First-principles data

Calculations on BaHgAsH (space group P4/nmm) (-1.5% biaxial strain in the (001) plane) with optB88-vdW yield a mean atomic volume of 22.6 Å³ per atom.
Calculations on orthorhombic In₅AsSb₄ (space group Imm2, no. 44) with PBEsol yield a mean atomic volume of 33.3 Å³ per atom.